Simulation summary

Compound & Symmetry & Case & Theory & Bader charge of the Na atom in charge state -1 [e] \\
\hline
ordered GeSe$_{0.75}$S$_{0.25}$ & No. 2 & Na$_{\mathrm{Ge}}$ center, ordered alloy, host site 2i (neighbors: 1 × S, 2 × Se, ⟨d⟩ = 2.53 Å) & r2SCAN+rVV10 & 0.86 \\